First-principles data

At the PET-OMAD-S (machine-learned potential) level, Ta₃Cu₂Al₄ (C2/m, monoclinic) (remark: without LO-TO splitting) shows a highest Γ-point phonon frequency of 436 cm⁻¹.
At the DFT (PBEsol) level, Cs₂CeI₆ (P-3m1, trigonal) (remark: without LO-TO splitting) shows a highest Γ-point phonon frequency of 166 cm⁻¹.